{"compound": "Ni₆Ga₄AlIn", "space_group": "I4/mmm, No. 139", "method": "HSE06 hybrid DFT", "remark": "without LO-TO splitting", "highest Γ-point phonon frequency [1/cm]": 263}
{"compound": "Sr3Mn2O8", "space_group": "R-3m", "method": "PBEsol+U", "calculated energy band gap [eV]": 1.67}